| Compound | Space group | Functional | Remark | Mean electronic relative permittivity | Long-wavelength refractive index (mean over directions) |
|---|---|---|---|---|---|
| Ag2AuTlTiO4 | P-42m | DFT (PBEsol) | doubtful | 5.600 | 2.366 |